Calculated properties

surface-hydroxylated (0001) α-Al₂O₃ (areal density of bridging OH = 15.3 nm⁻²), C atom (in C4H10AlO2; bonded to H, O and 2 C) of the adsorbed product of the step O-AlMe(OiPr)* + H2O2 → O-Al(OMe)(OiPr)* + H2O (earlier: AlMe2(OiPr) monomer binds at O-H and loses Me as CH4), θ = 0.73 nm⁻²; r2SCAN ΔSCF on r2SCAN+rVV10 geometries (remark: its lab check passed, but had no case like this; the product may have lower forms); C 1s core-level binding energy (CLBE, from the surface's pre-adsorption vacuum level, aligned to one measured peak) 290.09 eV